Simulation summary

Formula; Symmetry; System; Functional; Remark; Result
Cd4TeS3; R3m; electrons; HSE06 + SOC; -; "Seebeck coefficient at 300 K (doping 1e+18 per cm³) -249 μV/K; Seebeck coefficient at 300 K (doping 1e+19 per cm³) -93 μV/K; Seebeck coefficient at 300 K (doping 1e+20 per cm³) -26 μV/K"
Ruddlesden-Popper Ba2ZrO4; I4/mmm; mobile electrons; r2SCAN + SOC; -; "Seebeck coefficient at 300 K (doping 1e+18 per cm³) -522 μV/K; Seebeck coefficient at 300 K (doping 1e+19 per cm³) -324 μV/K; Seebeck coefficient at 300 K (doping 1e+20 per cm³) -131 μV/K; Seebeck coefficient at 300 K (doping 1e+21 per cm³) -21 μV/K"
SeO2; P42/mbc; holes; r2SCAN + SOC; -; "Seebeck coefficient at 300 K (doping 1e+18 per cm³) 624 μV/K; Seebeck coefficient at 300 K (doping 1e+19 per cm³) 427 μV/K; Seebeck coefficient at 300 K (doping 1e+20 per cm³) 235 μV/K; Seebeck coefficient at 300 K (doping 1e+21 per cm³) 82 μV/K"
Al2SbP; P-4m2; mobile electrons; r2SCAN + SOC; The undoped crystal's own electrons and holes change the coefficient by 10 μV/K or more up to 10¹⁸ per cm³ at 900 K, and the second set's often at heavier doping and lower temperature too. Those values hang on the gap, and on giving electrons and holes the same relaxation time. r2SCAN usually makes a gap too narrow. HSE06 gives these bands a gap of 1.05 eV; "Seebeck coefficient at 300 K (doping 1e+18 per cm³) -380 μV/K; Seebeck coefficient at 300 K (doping 1e+19 per cm³) -196 μV/K; Seebeck coefficient at 300 K (doping 1e+20 per cm³) -65 μV/K"
BiScSe3; R3m; p-type conduction; r2SCAN + SOC; The undoped crystal's own electrons and holes change the coefficient by 10 μV/K or more up to 10¹⁸ per cm³ at 600 K and up to 10¹⁹ at 900 K, and the second set's often at heavier doping and lower temperature too. Those values hang on the gap, and on giving electrons and holes the same relaxation time. r2SCAN usually makes a gap too narrow. HSE06 gives these bands a gap of 0.65 eV; "Seebeck coefficient at 300 K (doping 1e+18 per cm³) 398 μV/K; Seebeck coefficient at 300 K (doping 1e+19 per cm³) 208 μV/K; Seebeck coefficient at 300 K (doping 1e+20 per cm³) 84 μV/K; Seebeck coefficient at 300 K (doping 1e+21 per cm³) 24 μV/K"
Y2GeNbN5; Cmc21; electrons; HSE06 + SOC; -; "Seebeck coefficient at 300 K (doping 1e+18 per cm³) -419 μV/K; Seebeck coefficient at 300 K (doping 1e+19 per cm³) -228 μV/K; Seebeck coefficient at 300 K (doping 1e+20 per cm³) -79 μV/K; Seebeck coefficient at 300 K (doping 1e+21 per cm³) -17 μV/K"
HgBeS2; Pna21; holes; r2SCAN + SOC; -; "Seebeck coefficient at 300 K (doping 1e+18 per cm³) 539 μV/K; Seebeck coefficient at 300 K (doping 1e+19 per cm³) 345 μV/K; Seebeck coefficient at 300 K (doping 1e+20 per cm³) 172 μV/K; Seebeck coefficient at 300 K (doping 1e+21 per cm³) 68 μV/K"
PrAlO3; Pm-3m; electrons; r2SCAN + SOC; -; "Seebeck coefficient at 300 K (doping 1e+18 per cm³) -440 μV/K; Seebeck coefficient at 300 K (doping 1e+19 per cm³) -247 μV/K; Seebeck coefficient at 300 K (doping 1e+20 per cm³) -88 μV/K; Seebeck coefficient at 300 K (doping 1e+21 per cm³) -22 μV/K"
Bi2Cu2O2SeS; P4mm; p-type conduction; HSE06 + SOC; -; "Seebeck coefficient at 300 K (doping 1e+18 per cm³) 583 μV/K; Seebeck coefficient at 300 K (doping 1e+19 per cm³) 387 μV/K; Seebeck coefficient at 300 K (doping 1e+20 per cm³) 211 μV/K; Seebeck coefficient at 300 K (doping 1e+21 per cm³) 99 μV/K"
alpha-cristobalite GeO2; -; mobile electrons; HSE06 + SOC; -; "Seebeck coefficient at 300 K (doping 1e+18 per cm³) -390 μV/K; Seebeck coefficient at 300 K (doping 1e+19 per cm³) -200 μV/K; Seebeck coefficient at 300 K (doping 1e+20 per cm³) -62 μV/K"
Na2LiAlP2; Cmce; mobile electrons; HSE06 + SOC; -; "Seebeck coefficient at 300 K (doping 1e+18 per cm³) -538 μV/K; Seebeck coefficient at 300 K (doping 1e+19 per cm³) -342 μV/K; Seebeck coefficient at 300 K (doping 1e+20 per cm³) -161 μV/K; Seebeck coefficient at 300 K (doping 1e+21 per cm³) -38 μV/K"
davanite (K2TiSi6O15); -; p-type conduction; r2SCAN + SOC; The holes are so heavy that they may hop rather than move in bands, which the calculation assumes; "Seebeck coefficient at 300 K (doping 1e+18 per cm³) 714 μV/K; Seebeck coefficient at 300 K (doping 1e+19 per cm³) 516 μV/K; Seebeck coefficient at 300 K (doping 1e+20 per cm³) 318 μV/K; Seebeck coefficient at 300 K (doping 1e+21 per cm³) 123 μV/K"